When a ferroelectric Pca2_1 Hf₀.₅Zr₀.₅O₂(001) film sandwiched between Ti-terminated TiN(111) electrodes under short-circuit conditions (8 cation planes thick, ordered alloy, rock-salt TiN strained to fit the film, single domain, polarization counted from cubic fluorite, with Al in place of all the outermost cations and 1/2 O removed for each outermost cation at its top interface, at the bottom electrode) is calculated with TASK on r²SCAN+rVV10 geometries (remark: the same calculation in r2SCAN+rVV10 missed its lab check; an interface reacted; includes any change in the interface's bonding), the n-type SBH difference between polarization states (away from minus toward the electrode) is 0.59 eV.